Computed values

| compound | space group | case | functional | remark | ΔEf [eV/atom] | lab value |
|---|---|---|---|---|---|---|
| TaZrF₆ | I4/mmm, tetragonal | - | BLYP | doubtful: it includes the strain energy of another functional's geometry | -3.06 | - |
| ordered IrGe₀.₂₅Si₀.₇₅ | R3, rhombohedral | - | PBEsol | - | -0.51 | - |
| TiNbPb₂O₆ | R3m, rhombohedral | - | r2SCAN+rVV10 | doubtful: it includes the strain energy of another functional's geometry | -2.44 | - |
| SbNbTe₄ | P6̄m2, hexagonal | - | PBEsol | doubtful: it includes the strain energy of another functional's geometry | -0.16 | - |
| MnAl3O6 | R3 | - | r2SCAN | doubtful: it includes the strain energy of another functional's geometry | -2.98 | - |
| GaNi₂Eu | Pnma, orthorhombic | - | PBE+U | - | -0.28 | - |
| RhW | P6̄m2, hexagonal | - | SevenNet-0 (machine-learned potential) | - | -0.22 | - |
| HfTaSe₂S₂ | - | 2D form | PBEsol | - | -1.16 | - |
| AgPO₃ | R3m, rhombohedral | - | MACE-MPA-0 (machine-learned potential) | doubtful: it includes the strain energy of another functional's geometry | -1.37 | - |
| ZnBeCd₃SeTe₄ | C222, orthorhombic | - | r2SCAN | - | -0.55 | - |
| Ca2CdSb | Amm2 | - | LAK | - | -0.69 | - |
| NbWCr2N2 | P4mm | - | PBE | - | -0.47 | - |
| InCdS₂Cl | P2/m, monoclinic | - | LDA | - | -0.65 | - |
| ordered Sn₀.₅Ge₀.₂₅Si₀.₂₅ | Pmm2, orthorhombic | - | PBE+D3(BJ) | - | 0.12 | - |
| Au4Ge3 | R-3m | - | LDA | doubtful: it includes the strain energy of another functional's geometry | 0.11 | - |
| NiPt₂Fe | P4/mmm, tetragonal | - | PBEsol | - | -0.19 | - |
| RuSi₂ | I4/mmm, tetragonal | - | AM05 | doubtful: it includes the strain energy of another functional's geometry | -0.37 | RuSi2 (phase not stated): formation enthalpy -16 kcal/mol (298 K) |
| PbSi3C6 | R3m | - | rev-vdW-DF2 | - | 0.99 | - |
| CoFe₂Si | P4/mmm, tetragonal | - | PET-OMat-S (machine-learned potential) | - | -0.27 | - |
| HfNb3N4 | Pm-3m | - | PBEsol | - | -1.34 | - |
| ordered InP₀.₅Sb₀.₅ | P4̄m2, tetragonal | 33% unlike-species pairs, P4̄m2 ordering | PET-OMAD-S (machine-learned potential) | - | -0.10 | - |
| CuGe₄Se₃Te₂ | R3m, rhombohedral | - | PET-OMAD-S (machine-learned potential) | - | -0.14 | - |
| Pd₃Au | I4/mmm, tetragonal | - | MACE-MPA-0 (machine-learned potential) | - | -0.05 | - |
| Rb2Fe3SnF12 | R-3m | - | PBE+U | - | -2.79 | - |